{"compound": "amorphous phase of InGaZnO4 (270 K/ps quench)", "system": "Ga atom (bonded to 5 O at 1.90 to 2.10 Å), melt-quench model no. 6, without defects", "method": "LAK on r2SCAN geometries", "remark": "such values missed their lab check; a learned potential made the glass", "quadrupole interaction constant C_Q of the ⁷¹Ga nucleus [MHz]": -15.6}